First-principles data

Al2 B2 Hg1 O7 in R32 by r²SCAN+rVV10 => net magnetic moment μ 0.00 Bohr magnetons per atom
I2 Pb1 in P-3m1 by HSE06+D3 => net magnetic moment μ 0.00 Bohr magnetons per atom